compound  system  functional  remark  binding energy Eb of the carbon 1s level with respect to the vacuum level of the surface without adsorbates (calibrated to one measured line) [eV]
SiO₂ (amorphous, dried, strained and exposed Si, free OH: 1.4/nm²)  C atom (bonded to 3 H and C; one of 3 alike) of intact adsorbed NEt3, adsorbed at an areal density of 0.69/nm²  r²SCAN ΔSCF on r²SCAN+rVV10 geometries  its lab check passed, but had no case like this; one small patch, and a learned potential made the glass; the surface is metastable, as it has a lower form  290.82